First-principles data

| formula | space group | system | theory | remark | result |
|---|---|---|---|---|---|
| (201)-oriented AlPd surface | P2$_1$3 | outer planes as cut: Pd/Pd/Al/Al at depths of 0.0/0.2/0.4/0.7 Å | RPBE//rev-vdW-DF2 | not checked against measurements | surface energy per unit area 1.6 J/m² |
| cubic MgO (100) slab model (rock salt, Fm-3m, 8 cation layers, no substrate) | - | bare surfaces | r²SCAN+rVV10 | not checked against measurements | surface energy per unit area (mean of both faces) 1.3 J/m²; energy relative to the bulk rock salt (Fm-3m) phase 175.6 meV per cation; abs. face-to-face vacuum-level offset 0.00 eV |
| (100)-oriented AlCu surface | C2/m | outer planes as cut: Al/Cu/Cu/Al at depths of 0.0/0.9/1.0/1.9 Å, axes: 12.1 × 4.1 × 6.9 Å | r²SCAN+rVV10//rev-vdW-DF2 | not checked against measurements | surface energy per unit area 2.0 J/m² |
| CoSi2 | - | (112) surface, fluorite structure, unreconstructed, terrace ending in a whole Si-Co-Si layer, vicinal to (111), lowest-energy edge termination in PBEsol at midway chemical potentials, whose least coordinated atom is Si with 5 neighbours, with 1 more Si atom per period than the crystal and its terraces would have | PBEsol | not checked against measurements | surface energy per unit area (chemical potentials midway between the pure elements' limits) 2.0 J/m² |
| free-standing (0001) film of 4 cation layers cut from hexagonal (P-3m1) La2O3 | - | orientation referred to a 3.9 Å × 3.9 Å × 6.1 Å cell, in-plane strain ε$_{xx}$ = ε$_{yy}$ = +2%, uncovered faces | PBEsol on r²SCAN+rVV10 geometries | not checked against measurements | surface energy per unit area (mean of both faces, relative to the equally strained crystal) 0.9 J/m²; energy relative to the bulk hexagonal (P-3m1) phase without strain 416 meV per cation; energy of the equally strained crystal that it was cut from relative to the bulk hexagonal (P-3m1) phase without strain 34.1 meV per cation; abs. face-to-face vacuum-level offset 0.00 eV |
| a free-standing (001) film of 10 cation layers cut from rutile (P42/mnm) TiO2 | - | at +2% biaxial strain, bare | r²SCAN on r²SCAN+rVV10 geometries | not checked against measurements | surface energy per unit area (mean of both faces, relative to the equally strained crystal) 1.4 J/m²; abs. face-to-face vacuum-level offset 0.03 eV |
| isolated GaN(11$\bar{2}$0) slab of 10 cation planes built from the P6_3mc wurtzite phase | - | H$_2$O uptake: 3 per 29 Å² per face | LDA on r²SCAN+rVV10 geometries | the same calculation in r2SCAN+rVV10 missed its lab check | surface energy per unit area (mean of both faces, relative to the crystal and free H2O at 0 K) -1.5 J/m²; mean H$_2$O uptake energy per molecule, relative to the adsorbate-free film (negative if downhill) -2.082 eV |
| substrate-free HfO$_2$ film with a thickness of 8 cation layers, cut parallel to the (101) plane of the polar Pca21 crystal | - | spontaneous polarization along c, positive termination takes up 1 OH⁻ and negative termination 1 H⁺, both per 36 Å² | r²SCAN+rVV10 | not checked against measurements | surface energy per unit area (mean of both faces, relative to the crystal and free H2O at 0 K) 1.6 J/m²; energy with respect to the bulk monoclinic (P21/c) phase and isolated H$_2$O at 0 K 485.4 meV per cation; ΔE$_{bulk}$ of the parent phase relative to the m-phase (P21/c) 44.8 meV per cation; energy of reaction of the pristine film with H$_2$O, per charge pair formed on its faces (negative if exothermic) -3.717 eV |
| (211)-oriented AlNi surface | Pm$\bar{3}$m | - | r²SCAN+rVV10//rev-vdW-DF2 | not checked against measurements | surface energy per unit area 2.4 J/m² |
| VSi2 | P6222 | (10-13) surface, outer planes as cut: Si2/Si/V2/Si at depths of 0.0/0.3/0.6/1.0 Å | rev-vdW-DF2 | not checked against measurements | surface energy per unit area (at mid-range chemical potentials) 2.4 J/m²; surface energy per unit area (Si-poor limit) 2.5 J/m²; surface energy per unit area (Si-rich limit) 2.4 J/m² |
| m-Hf$_{0.5}$Zr$_{0.5}$O$_2$ (111) slab in vacuum (P21/c, 5 cation layers) | - | hafnium planes alternating with zirconium planes, each surface carrying 4 NH in place of 4 O per 49 Å² cell | LDA on r²SCAN+rVV10 geometries | not checked against measurements | surface energy per unit area (mean of both faces, relative to the crystal and free NH3 and H2O at 0 K) 2.9 J/m²; energy with respect to the bulk monoclinic (P21/c) phase and isolated NH$_3$ and H$_2$O molecules at 0 K 884.8 meV per cation; E$_{sub}$ per O replaced by NH (referenced to the clean slab, NH$_3$ consumed, H$_2$O formed, negative if favored) 1.005 eV |
| (101)-oriented Ni$_2$Si surface | Pnma | outer planes as cut: Si/Ni/Ni/Si at depths of 0.0/0.3/1.1/1.4 Å, axes: 5.0 × 3.7 × 7.0 Å | r²SCAN+rVV10//rev-vdW-DF2 | not checked against measurements | surface energy per unit area (at mid-range chemical potentials) 2.7 J/m² |
| free-standing ($\bar{2}$01) nanosheet of β-Ga$_2$O$_3$ (C2/m) containing 10 layers of cations | - | orientation given in the axes of a 12.2 × 3.0 × 5.8 Å cell, both faces clean | r²SCAN on r²SCAN+rVV10 geometries | not checked against measurements | surface energy per unit area (mean of both faces) 1.1 J/m²; energy relative to the bulk β (C2/m) phase 151.7 meV per cation; abs. face-to-face vacuum-level offset 0.00 eV |
| (301)-oriented Pt$_2$Si surface | I4/mmm | outer planes as cut: Pt/Pt/Si/Pt at depths of 0.0/0.6/1.0/1.3 Å, axes: 4.0 × 4.0 × 6.0 Å | RPBE//rev-vdW-DF2 | not checked against measurements | surface energy per unit area (at mid-range chemical potentials) 1.6 J/m² |
| (201)-oriented RhSi surface | Pnma | outer planes as cut: RhSi/RhSi/Rh/Si at depths of 0.0/1.0/1.3/1.6 Å, axes: 5.6 × 3.1 × 6.4 Å | r²SCAN+rVV10//rev-vdW-DF2 | not checked against measurements | surface energy per unit area 2.7 J/m² |
| antipolar Pbca ZrO$_2$ (011) slab in vacuum (12 cation layers) | - | orientation given in the axes of a 10.1 × 5.3 × 5.1 Å cell, both faces clean | LDA on r²SCAN+rVV10 geometries | not checked against measurements | surface energy per unit area (mean of both faces) 1.9 J/m²; ΔE$_{tot}$ w.r.t. the bulk P21/c phase 389.0 meV per cation; ΔE$_{bulk}$ of the parent phase relative to the m-phase (P21/c) 26.4 meV per cation; abs. face-to-face vacuum-level offset 0.01 eV |